Relaxed structures from a DFT study of the gas-phase oxidative addition Rh(MeCp) + SiHCl3 → RhH(SiCl3)(MeCp)

They can include metastable forms and fragments. Learned potentials proposed many of the starting structures.

A free molecule (6 C, 3 Cl, 8 H, 1 Rh and 1 Si atoms, singlet), relaxed in ωB97X-D3(BJ):
19
pbc="F F F"
Rh 0.389 -0.091 -1.018
C -1.278 0.364 1.824
H -1.474 1.432 1.655
H -2.129 -0.207 1.428
H -1.227 0.19 2.912
C 0.004 -0.06 1.172
C 1.154 0.729 0.954
H 1.254 1.788 1.194
C 2.192 -0.11 0.388
H 3.19 0.225 0.107
C 1.694 -1.415 0.256
H 2.227 -2.278 -0.139
C 0.3 -1.38 0.649
H -0.368 -2.239 0.7
Cl -2.639 2.041 -1.318
Si -1.364 0.636 -2.092
Cl -2.39 -0.164 -3.657
Cl 0.375 1.649 -2.849
H 0.09 -1.11 -2.165

An intermediate (6 C, 3 Cl, 8 H, 1 Rh and 1 Si atoms, triplet), relaxed in ωB97X-D3(BJ):
19
pbc="F F F"
Rh 0.018 -1.245 0.609
C -0.098 1.979 -0.624
H -1.183 2.022 -0.451
H 0.406 2.448 0.231
H 0.127 2.574 -1.525
C 0.365 0.567 -0.818
C -0.363 -0.484 -1.466
H -1.378 -0.394 -1.853
C 0.481 -1.638 -1.562
H 0.232 -2.579 -2.051
C 1.724 -1.309 -0.946
H 2.585 -1.969 -0.841
C 1.643 0.036 -0.475
H 2.43 0.577 0.05
Cl -3.092 0.251 0.996
Si -1.383 -0.206 2.077
H 0.357 -0.898 2.142
Cl -0.783 1.594 2.861
Cl -2.087 -1.326 3.647

The reactants' complex (6 C, 3 Cl, 8 H, 1 Rh and 1 Si atoms, triplet), relaxed in ωB97X-D3(BJ):
19
pbc="F F F"
Rh 0.481 0.085 1.207
C -1.675 0.248 -1.326
H -1.718 -0.85 -1.39
H -2.495 0.584 -0.675
H -1.86 0.646 -2.338
C -0.346 0.712 -0.807
C 0.923 0.079 -1.032
H 1.076 -0.844 -1.593
C 1.947 0.899 -0.472
H 3.016 0.69 -0.485
C 1.319 2.014 0.142
H 1.827 2.822 0.67
C -0.094 1.906 -0.064
H -0.847 2.632 0.245
Cl -1.753 -0.951 2.149
Si -0.279 -2.211 1.362
H -0.367 -2.551 -0.065
Cl 1.63 -1.911 2.209
Cl -0.786 -3.998 2.262
